* hafnium ditelluride (HfTe2) (P-3m1), neutral interstitial Li (Li_i), in-plane strain: +1.2% biaxial, plane: (0001), cell size: 27 atoms, μ_Te at the Te-rich limit: SevenNet-0 (machine-learned potential) (remark: doubtful: it includes the strain energy of another functional's geometry) formation energy -1.1 eV
* α′-Ag3In, Sn on the In site (Sn_In), site fraction 1/8: PET-MAD-S 1.6 (machine-learned potential) ΔE_sub 0.3 eV
* ordered Ga0.6Al0.4P0.8As0.2 (R3m), (11-20) facet, film 3.9 angstroms in thickness: DFT-PBE average nearest-neighbour interatomic distance 2.320 Å, film thickness measured between the outermost atomic centers 2.661 Å, min. internuclear distance 2.302 Å
* cesium bromide (CsBr) (I4/mmm), neutral interstitial H (H_i), 32-atom supercell at -1.5% (001) epitaxial strain: DFT-HSE06 calculated widest gap in the density of states around EF 3.860 eV, calculated ε(lowest unoccupied) − ε(highest occupied) 3.860 eV, net magnetic moment of the simulation cell (spin only) 1 Bohr magnetons, maximum site-projected spin moment 0.363 Bohr magnetons [experiment: undoped CsBr (Pm-3m): band gap 7.3 eV]